Computed values

r²SCAN on r²SCAN+rVV10 geometries gives a surface Al atom (bonded to 5 O; 2.5 Å below the adsorbate-free surface's top heavy atom) beside reacted ZnEt2 (split into C2H5Zn (on O) and C2H5 (on Al)) on clean amorphous Al2O3 (adsorption density 0.90 nm⁻²) (remark: one small patch, and a learned potential made the glass; other products may be lower) a ground-state Bader charge of Al of 2.50 e and a Bader charge of Al with the core hole (hole charge included) of 2.94 e.
r²SCAN on r²SCAN+rVV10 geometries predicts that an Al atom (in C4H10Al; bonded to 2 C, and to 2 O of the surface) of reacted AlEt3 (split into C4H10Al (on Ga and O) and C2H5 (on Ga)) on clean β-Ga2O3(010) surface (adsorption density 0.73 nm⁻²) (remark: the surface is metastable, as it has a lower form; other products may be lower) has a ground-state Bader charge of Al of 2.37 e, a Bader charge of Al with the core hole (hole charge included) of 2.55 e and an increase in the adsorbate's Bader electron population with the core hole (an overestimate of the charge transfer) of 0.31.
r2SCAN meta-GGA predicts that the Te-Si pair (TeAs–SiAl) in AlAs (aluminium arsenide) (charge 0, atom: Al with 3 As at 2.44 to 2.45 Å and 1 Te at 2.64 Å, 2.6 Å from the defect) has a ground-state Bader charge of Al of 1.98 e and a Bader charge difference Δq of Al (defective minus pristine crystal) of -0.01 e.
r²SCAN on r²SCAN+rVV10 geometries gives an Al atom (bonded to 3 N of the surface) of reacted AlMe2(OiPr) (split into Al (on N), 2 × CH3 (on Si) and C3H7O (on Si)) on clean β-Si3N4(0001) surface (adsorption density 0.67 nm⁻²) (remark: the surface is metastable, as it has a lower form; other products may be lower) a ground-state Bader charge of Al of 2.38 e, a Bader charge of Al with the core hole (hole charge included) of 2.51 e and an increase in the adsorbate's Bader electron population with the core hole (an overestimate of the charge transfer) of 0.71.